Computed values

1. fluorine-terminated silicon (111) with one fluorine atom on each outermost silicon atom, surface Si atom (bonded to 3 Si, and to Cl of the adsorbate; 1.6 Å below the adsorbate-free surface's top heavy atom) beside reacted BCl3 (split into BCl2F (with F from the slab, with no bond to the surface) and Cl (on Si)), 0.87 nm⁻² coverage: HSE06 ΔSCF on r2SCAN+rVV10 geometries (remark: its lab check passed, but had no case like this; an idealized termination; other products may be lower) core-level Si 2p3/2 binding energy (from the vacuum level of the adsorbate-free surface, calibrated to one measured line) 106.87 eV, core-level Si 2p3/2 binding-energy shift (relative to the substrate's own line) 0.69 eV
2. CH2 on PF3/Rh(111) at a precoverage of 3.0 PF3/nm², 1.01 nm² of surface per periodic cell: rev-vdW-DF2 (remark: this method missed its lab check on clean surfaces) formation energy (against CH4(g) and H2(g)) 0.68 eV, change in adsorption energy from the clean surface (positive if weaker) 0.01 eV
3. Zr at an Ru site in a-Ru50Zr50, mean of the per-site values: RPBE on r2SCAN geometries (remark: the same calculation in r2SCAN missed its lab check; a learned potential made the glass; only 1 site gave a value; sites were chosen for an easy hop of the host's atom) activation energy of the vacancy hop relative to Ru's own (barrier difference less binding) -0.21 eV
4. wurtzite-phase Zn0.67Mg0.33O (0001) layer between two grounded N-terminated MoN (0001) contacts, 8 cation planes thick, ordered alloy with zigzag chains of the rarer cation, NiAs-type MoN strained to fit the film, abrupt single-domain model, at the interface that the polarization points away from: r2SCAN+rVV10 (remark: not checked against measurements; an electrode reconstructed) areal density of contacts from the film's Mg to the electrode's N 3.7 per nm², shortest length of contacts from the film's Mg to the electrode's N 2.41 Å, mean length of contacts from the film's Mg to the electrode's N 2.41 Å
5. elementary step Si3H8(ads) → SiH3SiHSiH3(ads) + H(ads) on PF3-precovered (2.9 nm⁻²) δ-Ni2Si(100) with Ni termination, indexed in the b < a < c setting, 1.05 nm² of surface per periodic cell: rev-vdW-DF2 (remark: this method missed its lab check on clean surfaces' barriers; the layer rearranges into a higher form than its reference, and a lower one may exist; an adsorbate has partly split; it may split as it lands) activation barrier from the adsorbed reactant 0.10 eV
6. IrO2 [P42/mnm], N trapped at a vacancy of O: PBEsol on rescaled r2SCAN geometries (remark: not checked against measurements) log10 of the vacancies per host atom needed to trap half of the N (100 °C) -73.5, log10 of the vacancies per host atom needed to trap half of the N (400 °C) -40.7, log10 of the vacancies per host atom needed to trap half of the N (800 °C) -25.5
7. H-covered Si(001)-2×1, strained by −3.0% in its plane, neutral N atom on Si's site, 2.22 nm² cell: r2SCAN+rVV10 mean length of the N atom's bonds to the host (in the ninth atomic layer) 1.83 Å, mean length of the N atom's bonds to the host (in the top atomic layer, without that site's H) 1.80 Å
8. GaN, layered hexagonal, buckling suppressed by constraint, cation-site dopants Be (12.5%) and Sn (12.5%), zero pressure, one Ga36Be6Sn6N48 SQS: PBEsol (remark: not checked against measurements) lattice constant a 3.286 Å, lattice constant c 4.846 Å
9. corundum (Al2O3), aluminum-site gallium next to aluminum-site hafnium, charge 0, spin 1/2, about C3 symmetry, nucleus: Al with 6 O at 1.80 to 2.00 Å, 2.91 Å from the atom with the most spin, mean of 3 alike: PBEsol on HSE06 geometries (remark: this charge is never the stable one; the isotropic part lacks core polarization) isotropic ²⁷Al hyperfine coupling a -3.32 MHz, axial ²⁷Al hyperfine coupling b (A∥ = a + 2b) 0.50 MHz
10. bare (110) surface of NiAl, ordered monolayer of the thiol C11H24OS (R-SH → RS* + ½ H2, R = 11-hydroxyundecyl), areal density 3.46 nm⁻², 2-molecule supercell: rev-vdW-DF2 (remark: not checked against measurements) reaction energy per molecule (from the uncoated surface and the gas, negative if favourable) -2.05 eV, reaction energy per area (from the uncoated surface and the gas, negative if favourable) -7.1 eV/nm², work function of the uncoated surface 4.89 eV
11. the aqueous cleavage of the Ge-Si bond of GeH3-SiH3 (a cluster model of SiGe) by NH2O⁻, 3 further explicit waters, etchant at 1 mol/L, direct path with no adduct: ωB97M-V/SMD//B3LYP-D4 (remark: this method missed its lab check; the change with temperature is unreliable; ωB97M-V's barriers for Ge and SiGe are far above those from measured etch rates) Gibbs energy barrier at 80 °C (largest rise from the reactants or any minimum reached first) 127.9 kJ/mol, log10 of the Eyring rate per bond in s⁻¹ (80 °C, 1 mol/L of etchant) -6.0
12. amorphous In-Ga-Zn oxide (In:Ga:Zn = 1:3:2), Ga atom (bonded to 4 O; 3.06 Å from the defect) at interstitial H (charge -1; as H on metal; nearest metals Zn at 1.8 Å, In at 2.0 Å, Zn at 2.0 Å, Ga at 3.1 Å and Zn at 3.6 Å): HSE06 on r2SCAN geometries (remark: such values missed their lab check; a learned potential made the glass; usually not the lowest form at this charge; includes a lasting rearrangement of the glass; the sign means little, as η is near 1) quadrupole coupling C_Q of ⁷¹Ga 8.5 MHz